compound, symmetry, system, functional, remark, result
ordered W0.5Mo0.5Te2, Cc, -, r2SCAN+rVV10, -, directionally averaged hole effective mass (harmonic mean) 1.330 m_e
ordered NaTa0.5Nb0.5O3, R3, pressure: 4 GPa, DFT-r2SCAN, doubtful, directionally averaged hole effective mass (harmonic mean) 5.167 m_e
HfSnO4, Pnc2, -, DFT-r2SCAN, doubtful, directionally averaged hole effective mass (harmonic mean) 2.456 m_e
Ca4P2O, I4/mmm, +1.5% isotropic strain within the (110) plane, DFT (LDA), -, directionally averaged hole effective mass (harmonic mean) 0.399 m_e; strain energy 3.897 meV atom⁻¹; mean biaxial stress (tension positive) 2.082 GPa
Sc5In2N7, R-3m, "+2.25% biaxial strain in the (0001) plane, other dimensions held", DFT-r2SCAN, -, directionally averaged hole effective mass (harmonic mean) 0.604 m_e
ordered Na0.5Li0.5Ta0.5Nb0.5O3, R3, +1% uniaxial strain parallel to [1-100], DFT-PBE, doubtful, directionally averaged hole effective mass (harmonic mean) 3.193 m_e
Li5PS4Cl2, Amm2, +1.5% uniaxial strain parallel to [010], rev-vdW-DF2, -, directionally averaged hole effective mass (harmonic mean) 1.500 m_e; strain energy 0.533 meV atom⁻¹; uniaxial tensile stress (negative in compression) 0.640 GPa
ordered GeS0.5Te0.5, Cm, -1.2% uniaxial strain parallel to [100], rev-vdW-DF2, doubtful, directionally averaged hole effective mass (harmonic mean) 0.208 m_e
PbAl2HfO6, R32, -, DFT-PBE, -, directionally averaged hole effective mass (harmonic mean) 1.338 m_e
H4AsF, P63mc, -, DFT-PBE, doubtful, directionally averaged hole effective mass (harmonic mean) 4.108 m_e
ordered Cs0.75Rb1.25O, R3m, -, RPBE, doubtful, directionally averaged hole effective mass (harmonic mean) 5.595 m_e
GaSbO4, P3121, -, DFT-PBE, doubtful, directionally averaged hole effective mass (harmonic mean) 6.401 m_e